Simulation summary

When tetragonal CdZnSn2Sb4 (I-4, tetragonal) is calculated with DFT (r2SCAN), the V/N is 33.2 Å³/atom.

When tetragonal Pb2CdSnTe4 (P4mm, tetragonal) (-2.4% (110) biaxial strain) is calculated with DFT (PBEsol), the V/N is 30.0 Å³/atom.

We ran MS-B86bl on AgAuSn8 (C222) and found that its V/N is 25.4 Å³/atom.

We ran HSE06+D3(BJ) on monoclinic Mo3S3Se2Te (Cm, monoclinic) (-1.5% (001) biaxial strain) and found that its V/N is 18.1 Å³/atom.

When orthorhombic Gd3PdRh5In3 (Imm2, orthorhombic) is calculated with DFT (PBEsol), the V/N is 18.0 Å³/atom.

We ran hybrid DFT (HSE06) on tetragonal TaWV2Ge2 (P4mm, tetragonal) and found that its V/N is 14.7 Å³/atom.

When tetragonal Zn5SSe2Te2 (I4mm, tetragonal) is calculated with DFT (r2SCAN), the V/N is 21.6 Å³/atom.

We ran DFT (r2SCAN) on TaW2Mo (Pm) and found that its V/N is 16.3 Å³/atom.

We ran DFT (PBEsol) on orthorhombic CaMgSe2 (Cmcm, orthorhombic) and found that its V/N is 24.9 Å³/atom.

We ran DFT (r2SCAN) on cubic BaLaPt4 (F-43m, cubic) and found that its V/N is 20.5 Å³/atom.

We ran PET-OMAD-S (machine-learned potential) on monoclinic K4H2ClBr (P2/m, monoclinic) (under an applied pressure of 6 GPa) and found that its V/N is 21.6 Å³/atom.

We ran PET-MAD-S 1.6 (machine-learned potential) on hexagonal PtZn3 (P6_3/mmc, hexagonal) and found that its V/N is 14.0 Å³/atom.